First-principles data

[RPBE] W (No. 229), ordered substitutional alloy with Pb occupying 1/16 of the W sites, neutral W15Pb cell of symmetry Pm-3m: average lattice parameter a referred to the host unit cell = 3.221 angstrom